Computed values

[anisotropic Eliashberg theory in r2SCAN] YSc₂O₄ (Cmcm): superconducting transition temperature from anisotropic Eliashberg theory with the r2SCAN functional = 0.2 K
[r²SCAN] V7Zn (R-3m): average volume per atom = 13.4 Å³ per atom
[HSE06] beta-lutetium disilicate: net magnetic moment μ = 0.00 μ_B/atom
[r²SCAN] KGaTe₂ (I4̄2d): calculated Eg (direct) = 1.82 eV
[r²SCAN] Mg2Cd3TeS4 (Cmc21): ρ = 4.12 g/cm3, signed distance to the hull of all other phases (positive above) = 33 meV per atom, cohesive energy Ec = 3.15 eV atom⁻¹
[r2SCAN, quasi-harmonic to first order] Ta₄MoC₄ (I4/m): mean linear thermal expansion coefficient at 300 K from r2SCAN = 5.0 ppm/°C, r²SCAN mean coefficient of linear thermal expansion (CLTE) between 300 and 1000 K = 6.0 ppm/°C, mode-averaged Grüneisen parameter at 300 K calculated with the r²SCAN functional = 1.63, αV BT (300 K, r²SCAN) = 4.26 MPa/K
[G0W0 from r2SCAN] lithium metathioborate (I4̄2d), start: r²SCAN, carriers: holes: minimum directional hole effective mass (G₀W₀) = 0.40 m_e, G₀W₀ quasiparticle hole mass in the direction of largest mass = 0.61 m_e, assured hole DOS mass mdh from single-shot GW = 0.51 m_e, G0W0 Fermi surface complexity factor for holes = 1.0, assured Fermi surface complexity factor for holes from G0W0 = 1.0
[r2SCAN+rVV10] B8 beryllium telluride: spectral bandwidth of optical hyperbolicity = 0.00 eV, CIE 1976 a,b chroma = 15, CIE 1976 lightness (L*) = 79, red–green coordinate a* = -10, CIE b* = 10, minimum plasma energy over polarizations = 2.16 eV